Simulation summary

| formula | symmetry | case | method | remark | formation energy [eV per atom] |
|---|---|---|---|---|---|
| rhombohedral ordered Sc0.2In0.4Ga0.4N | R3m, #160 | - | DFT (LDA) | doubtful: it includes the strain energy of another functional's geometry | -0.89 |
| Zr3TaSe8 | R-3m | - | DFT-HSE06 | doubtful: it includes the strain energy of another functional's geometry | -1.34 |
| monoclinic LaIBr | P21/m, #11 | - | rev-vdW-DF2 | - | -1.89 |
| TiRuNi3Al3 | Amm2 | - | DFT-PBEsol | - | -0.65 |
| trigonal AlTa2Zr3C2 | P3m1, #156 | - | SCAN | doubtful: it includes the strain energy of another functional's geometry | -0.53 |
| AgAu3Sn | C2/c | - | DFT-PBEsol | - | -0.08 |
| trigonal WSn2Se4Te2 | P3m1, #156 | - | DFT-HSE06 | doubtful: it includes the strain energy of another functional's geometry | -0.08 |
| tetragonal HgCaSr4 | P4/mmm, #123 | - | r²SCAN+D3(BJ) | - | -0.19 |
| CrAu2 | I4/mmm | - | DFT-HSE06 | - | -0.12 |
| Au2Ga | Fm-3m | - | BLYP | - | -0.04 |
| monoclinic ordered In0.625Ga0.375N | C2/m, #12 | - | DFT (LDA) | doubtful: it includes the strain energy of another functional's geometry | -0.09 |
| Sc4IrCu3 | I4/mmm | I4/mmm order with 42% unlike pairs | r²SCAN+rVV10 | - | -0.51 |
| CrFe3 | Pm-3m | - | MACE-MPA-0 (machine-learned potential) | - | 0.10 |
| tetragonal TiSn2O4 | P42/mbc, #135 | - | DFT-r2SCAN | - | -2.21 |
| tetragonal caesium lead bromide | I4/mcm, #140 | - | WC | doubtful: it includes the strain energy of another functional's geometry | -1.41 |
| thortveitite-type Mg2As2O7 | C2/m | - | WC | doubtful: it includes the strain energy of another functional's geometry | -1.81 |